Simulation summary

Mg4NiIr [P4/mmm]; r²SCAN; hyperbolic spectral bandwidth Δ(ħω) 0.00 eV; average interband ε₂ between 800 and 2500 nm 22
Ag<sub>3</sub>Ga<sub>4</sub> [C2/m]; r²SCAN; hyperbolic spectral bandwidth Δ(ħω) 0.00 eV; average interband ε₂ between 800 and 2500 nm 70
AgIn<sub>5</sub> [P4/mmm]; r²SCAN; hyperbolic spectral bandwidth Δ(ħω) 0.00 eV; average interband ε₂ between 800 and 2500 nm 51
AuNb<sub>2</sub>Se<sub>4</sub> [P3m1]; r2SCAN+rVV10; hyperbolic spectral bandwidth Δ(ħω) 0.16 eV; average interband ε₂ between 800 and 2500 nm 3.7
LiY2Te3 [Immm]; r2SCAN+rVV10; hyperbolic spectral bandwidth Δ(ħω) 0.00 eV; average interband ε₂ between 800 and 2500 nm 1.5
Sc<sub>5</sub>Cu<sub>4</sub>Ga [P4/mmm]; r²SCAN; hyperbolic spectral bandwidth Δ(ħω) 0.00 eV; average interband ε₂ between 800 and 2500 nm 21
IrCu<sub>2</sub> [P-3m1]; r²SCAN; hyperbolic spectral bandwidth Δ(ħω) 0.00 eV; average interband ε₂ between 800 and 2500 nm 34
Sr<sub>2</sub>Pd<sub>4</sub>As<sub>3</sub>P [P-4m2]; r²SCAN; hyperbolic spectral bandwidth Δ(ħω) 0.00 eV; average interband ε₂ between 800 and 2500 nm 36
Mg<sub>2</sub>Cu<sub>3</sub>Ge [R-3m]; r²SCAN; hyperbolic spectral bandwidth Δ(ħω) 0.00 eV; average interband ε₂ between 800 and 2500 nm 45
BiTiS2 [R-3m]; r²SCAN; hyperbolic spectral bandwidth Δ(ħω) 0.00 eV; average interband ε₂ between 800 and 2500 nm 20
Mg<sub>2</sub>MoRh<sub>3</sub> [P4/mmm]; r²SCAN; hyperbolic spectral bandwidth Δ(ħω) 0.00 eV; average interband ε₂ between 800 and 2500 nm 35
TiNb<sub>6</sub>Pt [Amm2]; r²SCAN; hyperbolic spectral bandwidth Δ(ħω) 0.00 eV; average interband ε₂ between 800 and 2500 nm 71
MgZnGa [P-6m2]; r²SCAN; hyperbolic spectral bandwidth Δ(ħω) 0.25 eV; average interband ε₂ between 800 and 2500 nm 11
SrCaPd5As2 [P4/mmm]; r²SCAN; hyperbolic spectral bandwidth Δ(ħω) 0.00 eV; average interband ε₂ between 800 and 2500 nm 31
Y<sub>2</sub>Pt<sub>2</sub>Zn<sub>15</sub> [R-3m]; r²SCAN; hyperbolic spectral bandwidth Δ(ħω) 0.00 eV; average interband ε₂ between 800 and 2500 nm 57
Co<sub>5</sub>Zn<sub>3</sub> [Cmmm]; r²SCAN; hyperbolic spectral bandwidth Δ(ħω) 0.00 eV; average interband ε₂ between 800 and 2500 nm 45